With r²SCAN, we obtain for hexagonal MoTi2Si2N6 (#194) a bulk modulus B of 113 GPa.